HgAg₂GeS₃Se (Cm, monoclinic), (010) surface, thickness t = 4.0 Å
functional: HSE06
ionisation energy: 6.53 eV

InCuAg₂Se₄ (I4̄2m, tetragonal), (100) surface, thickness t = 3.6 Å
functional: PBEsol
ionisation energy: 5.71 eV

OsRb₂O₄ (I4̄2m, tetragonal), (101) surface, thickness t = 5.1 Å
functional: sX-LDA
ionisation energy: 4.66 eV

In2S2Se (R-3m), sheet, 2 layers
functional: HSE06+D3
remark: doubtful: the cells may differ in a second way, such as a distortion that only some of them made, so their differences needn't come from the stated change
ionisation energy: 6.88 eV

Cs₃Cl₂Br (P3̄m1, trigonal), (112̄0) surface, thickness t = 9.9 Å
functional: LAK
ionisation energy: 5.58 eV

CuYOSe (P4/nmm, tetragonal), (100) surface, thickness t = 9.6 Å
functional: r2SCAN
ionisation energy: 3.71 eV

Zn₂MgTe₃ (Cmc2₁, orthorhombic), (010) surface, thickness t = 11.4 Å
functional: HISS
ionisation energy: 6.05 eV

GaInBP₃ (Cm, monoclinic), (010) surface, thickness t = 9.1 Å
functional: LDA
ionisation energy: 5.45 eV

Te2As2S (P-1), sheet, 2 layers
functional: HISS
ionisation energy: 5.72 eV

Hg₅S₂Te₃ (I4̄m2, tetragonal), (100) surface, thickness t = 8.9 Å
functional: LDA
remark: doubtful: the cells may differ in a second way, such as a distortion that only some of them made, so their differences needn't come from the stated change
ionisation energy: 5.26 eV

CdI₂, mercury substituting for cadmium (Hg_Cd) in a sheet, substituted fraction x = 1/12
functional: PBEsol
ionisation energy: 6.25 eV

Cd₃SSeTe (Cc, monoclinic), (010) surface, thickness t = 7.5 Å
functional: EV93
ionisation energy: 5.24 eV

Pt2SSe3 (P21/m), sheet, 1 layer
functional: r2SCAN+SOC
ionisation energy: 5.92 eV

CaO₂ (Immm, orthorhombic), (001) surface, thickness t = 9.1 Å
functional: HSE06
ionisation energy: 4.84 eV

Fr₂HCl (R3̄m, rhombohedral), (101̄0) surface, thickness t = 8.2 Å
functional: GAM
ionisation energy: 2.82 eV

rhombohedral BaBiO3 (R-3), (11-20) surface, 6.2 Å film
functional: HSE06
ionisation energy: 5.87 eV

Cs4CrTe4 (I-42m), (110) surface, 21.2 Å film
functional: BEEF-vdW
ionisation energy: 3.69 eV

MnBiSe₃ (P2₁/m, monoclinic), (010) surface, thickness t = 3.6 Å
functional: HSE06
ionisation energy: 5.48 eV

ScKS₂ (R3̄m, rhombohedral), (112̄0) surface, thickness t = 5.7 Å
functional: HSE06
ionisation energy: 4.93 eV

InBiO₃ (Pnma, orthorhombic), (001) surface, thickness t = 5.6 Å
functional: LDA
ionisation energy: 5.54 eV

CdI2-type SiS₂, 2D sheet, thickness 1 layer
functional: rMS-RPBEl
ionisation energy: 6.44 eV

Sb₂Se₃, 2D sheet
functional: HISS
ionisation energy: 5.62 eV

IrLiCs₂Br₆ (P3̄m1, trigonal), (112̄0) surface, thickness t = 14.9 Å
functional: rSCAN
ionisation energy: 5.48 eV

FrRuF6 (R-3m), (11-20) surface, 8.1 Å film
functional: HSE06
ionisation energy: 9.55 eV

Mg3Hf2TiN6 (C2/m), (100) surface, 6.6 Å film
functional: HSE06
ionisation energy: 4.35 eV

Al₂In₃P₂As₃ (Imm2, orthorhombic), (100) surface, thickness t = 4.1 Å
functional: HSE06
ionisation energy: 5.71 eV

KClF₆ (R3̄, rhombohedral), (112̄0) surface, thickness t = 3.7 Å
functional: TASK
ionisation energy: 8.38 eV

CrSiTe₃ (R3̄, rhombohedral), 2D sheet, 2-layer
functional: rSCAN
ionisation energy: 5.25 eV

AlGaSc₂N₄ (C2/m, monoclinic), (010) surface, thickness t = 6.1 Å
functional: r2SCAN+SOC
ionisation energy: 4.12 eV

GaCd₂AgSe₄ (I4̄2m, tetragonal), (100) surface, thickness t = 12.0 Å
functional: PBEsol
ionisation energy: 5.88 eV

Na3Tl2Br5 (C2/m), (100) surface, 18.9 Å film
functional: HSE03+SOC
ionisation energy: 6.61 eV

YBr₃, neutral yttrium vacancy (V_Y) in a sheet, supercell of 32 atoms
functional: LDA
ionisation energy: 6.95 eV